MnPb4 (space group Fmmm), +2% biaxial strain in the (001) plane / r²SCAN (remark: not the ground state) / largest spin moment on one atom 3.980 μB / energy relative to the unstrained cell 6.645 meV/atom / mean in-plane stress, positive in tension 1.841 GPa
Pd3GeSe5 (space group R3, rhombohedral) / r²SCAN / density of states within about 0.2 eV of the Fermi level 0.342 states/eV per atom
LaInH6 (space group R-3m, rhombohedral) / GGA-PBEsol / volume 10.3 Å³ per atom
Sr2MgNbO6 (space group C2/m, monoclinic), +3% (001) biaxial strain / r²SCAN / longest distance from Nb to its first shell of neighbours 1.990 Å / strain normal to the (001) plane -2.013 %